| Formula | Symmetry | Case | Theory | Remark | Ionization energy [eV] |
|---|---|---|---|---|---|
| (11-20)-oriented MgBe2P2 surface | P-3m1 | 12.7 Å thin film | SCAN | - | 4.85 |
| LaFI2 | - | Y substituting for La in a sheet, 1 in 9 | HSEsol | - | 7.10 |
| Li2PtBr6 | P-31m | free-standing 2D crystal, 1-layer slab | mBEEF | - | 7.72 |
| (11-20)-oriented ScPbIO6 surface | P312 | 10.7 Å thin film | DFT (PBEsol) | - | 7.14 |
| (001)-oriented K2UO4 surface | I4/mmm | 6.6 Å thin film | hybrid DFT (HSE06) | - | 4.73 |
| (100)-oriented Al3B2As5 surface | Imm2 | 3.7 Å thin film | GAM | - | 5.33 |
| (100)-oriented AlTiTaO6 surface | P42nm | 9.2 Å thin film | DFT (PBEsol) | - | 7.86 |
| (110)-oriented Pb3Sn2SeTe4 surface | I4/mmm | 6.3 Å thin film | hybrid DFT (HSE06) | - | 4.33 |
| (100)-oriented ordered Ga0.4Al0.6Sb surface | I-4m2 | 6.5 Å thin film | DFT (LDA) | - | 4.97 |
| (11-20)-oriented In2Al2BAs5 surface | R3m | 6.0 Å thin film | DFT (PBEsol) | - | 4.68 |
| (110)-oriented YTaN2O surface | Pmc21 | 9.4 Å thin film | HSEsol | - | 6.57 |
| (100)-oriented Ba2CrO3F surface | P4/nmm | 3.9 Å thin film | DFT (PBEsol) | - | 1.84 |
| ordered ScSBr0.5I0.5 | - | free-standing 2D crystal | DFT (PBEsol) | doubtful | 6.11 |
| BiSbSTe2 | Cm | sheet, 1 layer | HSE06@PBE | doubtful | 5.30 |
| SrPb2F6 | Immm | (001) surface, 12.4 Å film | DFT (LDA) | - | 6.32 |
| NaInSi2O6 | C2/c | (001) surface, 5.1 Å film | vdW-DF2 | - | 6.12 |